According to r2SCAN, Cu29Be3Ge4 (C2/m, #12) has a volume of 11.5 Å³ per atom.
At the r2SCAN level, YBiO4 (P2/c) shows a density of 7.61 g/cm³, an energy above competing phases of -7 meV/atom and a cohesive energy of 5.14 eV/atom.
At the r2SCAN level, Fe2Sb (P-3m1) shows a shear modulus of 53 GPa and a Young's modulus of 135 GPa.
At the r2SCAN level, Ag2CuNbTe4 (P-42m, #111) shows a bulk modulus of 24 GPa.
At the r2SCAN+rVV10 level, ScSbS3 (P21/m, #11) shows a bulk modulus of 36 GPa.
At the derived from HSE06, and from the study of doping limits (r2SCAN, against HSE06's band edges) level, Li2Ag2Zn2GeSiO8 (P-4) shows a span between the two doping limits of 0.97 eV.
According to a calculation of effective masses (r2SCAN on HSE06's structure, without spin-orbit coupling), SiC2 (P41212, #92) has a distance from the electrons' edge to the other spin's of 0.00 eV, an electrons' distance to the next band at their edge of 0.56 eV, a holes' least distance to the next band, among the states near their edge of 0.98 eV, a hole mass in the lightest direction of 0.41 mₑ, a hole mass in the heaviest direction of 0.71 mₑ and a distance from the holes' edge to the other spin's of 0.00 eV.
According to r2SCAN+rVV10, the (100) facet of Re8OsSiAs20 (C2/m, #12) has an ionization potential of 5.00 eV.